{"compound": "Sr2AuO2Br", "space_group": "R-3m, #166", "method": "BLYP", "lowest optical phonon at the zone centre (negative if imaginary) [cm⁻¹]": 47.44, "mean electronic relative permittivity": 3.646, "long-wavelength refractive index (mean over directions)": 1.909, "birefringence (extraordinary less ordinary index)": 0.041}
{"compound": "Mo2Ag2Cu", "space_group": "I4mm, #107", "system": "at 8 GPa", "method": "EAM (force field)", "remark": "doubtful: it relaxed to a cell whose proportions differ from the given one's by over 8%", "lowest optical phonon at the zone centre (negative if imaginary) [cm⁻¹]": 84.01}
{"compound": "ZrHfZn", "space_group": "I4mm, #107", "method": "PBEsol", "lowest optical phonon at the zone centre (negative if imaginary) [cm⁻¹]": 134.8}
{"compound": "Co2FeGa", "space_group": "P4/mmm, #123", "system": "on the lattice of Co2FeAl", "method": "PBEsol", "lowest optical phonon at the zone centre (negative if imaginary) [cm⁻¹]": 125.6}